First-principles data

crystal	symmetry	case	method	density of states within about 0.4 eV of the Fermi energy [states/eV per atom]
Au2Cu3InSn6	P-3m1	neutral Cu-on-Sn antisite (site 1 of 3), 36-atom cell	PBEsol	0.383
ordered Hf₀.₅Zr₀.₅Ag	P4mm	niobium incorporated on the zirconium sublattice, doped with 25% niobium	LAK	0.486